Calculated properties

1. CdHgS2 (R3m): r²SCAN (remark: without LO-TO splitting) highest Γ-point phonon frequency 291 1/cm
2. MnCoRuSn (Pmmm): MACE-MPA-0 (machine-learned potential) Γ-point frequency of the computational cell's topmost phonon branch 261.8 1/cm, MnCo2Sn–MnRu2Sn mixing energy (P4/mmm endmembers as reference) 32.56 meV/atom
3. ordered CuSn0.5Si0.5P2 (I-4): r2SCAN+D3(BJ) density of states N(E) averaged over approximately EF ± 0.2 eV 0.474 states/eV per atom
4. MoV2TaC4 (R3m): GGA-PBEsol lowest optical phonon frequency at Γ (imaginary shown as negative) 88.90 1/cm
5. FrK2F3 (P-3m1), +2.4% uniaxial strain along [0001], other dimensions held: GGA-PBEsol ε(0) 8.9
6. ordered GaP0.2As0.2Sb0.6 (R3m), (10-10) in-plane biaxial strain of +1.6%: PET-OMAD-S (machine-learned potential) cell volume per atom 26.1 Å^3/atom
7. ordered In0.25Al0.75As0.25Sb0.75 (R3m): GGA-PBEsol bulk modulus B0 54 GPa
8. ZrSn2O6 (P-31m): LDA+U bulk modulus B0 195 GPa